Simulation summary

We ran rev-vdW-DF2 with spin-orbit coupling on a bilayer of GaSe-type GaInS2 (S-In-Ga-S from the bottom) on PtSe2 in AbC AbbA stacking (sites lettered from the bottom, anions in capitals, strained to a common lattice) (remark: not checked against measurements) and found that its E_VBM − E_vac (top-side vacuum, k at 0.28 of Γ→K) is -5.249 eV, its fraction of the VBM probability density in layer 1 from the bottom is 83 %, its fraction of the VBM probability density in layer 2 from the bottom is 17 %, its CBM at Γ vs. vacuum (top surface) is -4.372 eV, its fraction of the CBM state localized on layer 1 from the bottom is 8 % and its fraction of the CBM state localized on layer 2 from the bottom is 92 %.
We ran HISS + transition-state theory with a kT/h prefactor on a silicon dangling bond backed by two Si and one Ge near the interface of SiO2 on Si0.75Ge0.25(110) biaxially strained to Si (0.8 Å into the Si0.75Ge0.25 from interface 2, total charge +1, reaction: Si-H + H on an anion → bare Si + H2) (remark: one path at one site in one model; the H2 is bound to the site; the same calculation in HSE06 missed its lab check) and found that its log10 kr (s⁻¹, ZPE-corrected, T = 125 °C) is 9.8 and its log10 kr (s⁻¹, ZPE-corrected, T = 400 °C) is 11.3.
We ran r²SCAN on a Zn atom (bonded to 4 O; 3.78 Å from the defect) at an O vacancy holding one H (charge +1; as H on metal; the missing O was bonded to 2 Ga and 1 Zn; nearest metals Ga at 1.8 Å, Zn at 2.0 Å, Ga at 2.8 Å, Ga at 3.5 Å and Ga at 3.6 Å) in amorphous Ga-Zn mixed oxide with a molar Ga-to-Zn ratio of 1:1 (remark: not checked against measurements; a learned potential made the glass; without the cell's charged background, about 0.2 eV higher per unit of positive charge; with the core hole its sign may differ) and found that its initial-state Zn 1s core-level binding energy shift relative to the Zn average in the defect-free film is 0.01 eV and its initial-state Zn 1s core-level binding energy shift relative to the same atom in the defect-free structure is 0.27 eV.
When the product complex (PC) for the ligand exchange ScBr3(g) + In(CH3)3(g) → Sc(CH3)Br2(g) + In(CH3)2Br(g) (singlet) is calculated with ωB97X-D3(BJ), the molar entropy at 298 K and 1 bar referenced to the isolated reactants is -171.6 J/(mol K), the Br–In distance for the extra bond between the two reactants is 2.72 Å, the Mayer bond index of the additional Br–In bond joining the two reactants is 0.41 and the Hirshfeld charge of the first reactant fragment is -0.07 e.
We ran PBE0-D3(BJ)//ωB97X-D3(BJ) on the gas-phase addition MoO2Cl2 + SiH3N(CH3)2 → MoO(N(CH3)2)(SiH3O)Cl2 (remark: not checked against measurements) and found that its ΔrH(298 K) is -81.2 kJ mol⁻¹.
We ran r²SCAN on the vacancy–magnesium complex (Vac_P–Mg_Ga) in zinc blende GaP (charge 0, atom: Mg with 3 P at 2.49 to 2.51 Å, part of the defect) (remark: the vacancy's electrons may be shared out unevenly) and found that its ground-state Bader charge of Mg is 1.51 e.
When the vapor-phase ligand metathesis of ReCl5 with Al(CH3)3 giving Re(CH3)Cl4 and Al(CH3)2Cl is calculated with transition-state theory with Eckart tunneling on ωB97M-V//ωB97X-D3(BJ) (remark: not checked against measurements; in ωB97M-V at 300 °C it's limited by collisions, so only an upper bound; a far lower saddle may exist; overstated, as the saddle lies below the reactants; a second search found a slower path, over a saddle; strong spin-orbit coupling is left out), the log10 of the ratio of reaction rate to collision rate at 100 °C in the high-pressure limit is 0.0, the log10 of the ratio of reaction rate to collision rate at 200 °C in the high-pressure limit is 0.0, the log10 of the ratio of reaction rate to collision rate at 300 °C in the high-pressure limit is -0.1 and the log10 of the ratio of reaction rate to collision rate at 400 °C in the high-pressure limit is -0.4.
When the band of the O-H stretch of weakly hydrogen-bonded OH bonded to Si (the lower in wavenumber of 2 such; one mode per cell) at the reacting site before the step O-H* + Si(nPr)Cl3 → O-SiCl3* + C3H8 on α-cristobalite SiO2(101) slab bearing 4.9 single silanols (≡Si-OH) per square nanometer of surface (1.6 nm² cell) is calculated with rev-vdW-DF2 (remark: not checked against measurements), the per-cell infrared absorption intensity for light polarized normal to the surface is 17 km/mol.
We ran RPBE on Bi on Ge's site next to C on Ge's site in diamond-cubic Ge (Fd-3m) (at the measured lattice, charge 0, C3v symmetry, local vibrational mode: the highest of 2, 2-fold degenerate) (remark: the cell may be too small) and found that its harmonic vibrational frequency (64-site supercell, single k-point) is 522 1/cm.
When the Σ5 (210)[001] STGB in fcc Ir (pulled along its normal at 0 K with the lateral lattice held, 30-site bicrystal 3.9 Å across at its narrowest with boundaries 13 Å apart) is calculated with r²SCAN (remark: not checked against measurements; less sure, as a step didn't converge; the boundary gave way in part first, so it may depend much on the loading steps), the change in ideal tensile strength relative to the perfect crystal pulled the same way in its primitive cell is -33.5 %.
When substitutional yttrium (Y_C) in cubic diamond (C) (net spin 1 μB at charge 0 and 0 μB at charge -1) is calculated with r²SCAN (remark: such values missed their lab check), the FWHM at 0 K of the luminescence from electron capture by a centre of charge 0 is 0.21 eV.
We ran r²SCAN on one B atom captured by the Si monovacancy in titanium silicide (TiSi2) (Cmcm) (the lowest of the inequivalent Si sites) (remark: not checked against measurements) and found that its log10 of the vacancy-to-host-atom ratio at which half of the boron is trapped at 100 °C is -37.4, its log10 of the vacancy-to-host-atom ratio at which half of the boron is trapped at 400 °C is -21.2 and its log10 of the vacancy-to-host-atom ratio at which half of the boron is trapped at 800 °C is -13.7.
When the vacancy–scandium complex (Vac_N–Sc_Ga) in hexagonal GaN (charge +2, spin 1/2, about Cs symmetry, nucleus: Ga with 4 N at 1.93 to 2.04 Å, 5.13 Å from the atom with the most spin) is calculated with HSE (remark: rough, as it's sensitive to the k-mesh; the isotropic part lacks core polarization), the isotropic hf interaction constant a of ⁶⁹Ga is 18.0 MHz and the ⁶⁹Ga anisotropic hyperfine parameter b (A∥ = a + 2b) is 1.51 MHz.
When an O atom (bonded to 1 In and 3 Zn; 3.12 Å from the defect) at an O vacancy holding two H (charge 0; as two H on metals; the missing O was bonded to 2 In and 1 Zn; nearest metals Zn at 1.8 Å, In at 1.9 Å, In at 2.4 Å, In at 3.1 Å and Zn at 3.6 Å) in amorphous In-Zn mixed oxide with a molar In-to-Zn ratio of 1:2 is calculated with r²SCAN (remark: such values missed their lab check; a learned potential made the glass), the ¹⁷O C_Q is -2.15 MHz and the asymmetry parameter of the nuclear quadrupole interaction is 0.64.
When the hydrogen–hydrogen complex (H_i–H_i) in wurtzite BeO (charge 0, C3v symmetry, atom: one of the defect's two H, with 1 H and 3 Be as neighbours) is calculated with r²SCAN, the largest eigenvalue of the on-site force-constant matrix (all other atoms held fixed) is 44.7 eV/Å², the on-site IFC (intermediate axis, other atoms fixed) is 7.10 eV/Å², the smallest eigenvalue of the on-site force-constant matrix with all other atoms held fixed is 7.08 eV/Å² and the harmonic zero-point energy difference (H minus D) is 100 meV.
We ran r2SCAN+rVV10 on the reaction SnH4(g) → SnH3* + H* (dissociative adsorption; SnH3 goes to the Ge atom and H to the Sn atom) at neighbouring atoms of two dimers in one row (bare Ge and bare Sn) on clean Ge(001)-(2×1) surface (2.56 nm² cell) (remark: not checked against measurements) and found that its adsorption energy of the reactant before it reacts (negative values mean binding) is -0.52 eV, its ΔE_rxn from the separated reactants to the product is -0.03 eV and its best-site reaction energy, separated reactants to product (best of the sites found) is -1.44 eV.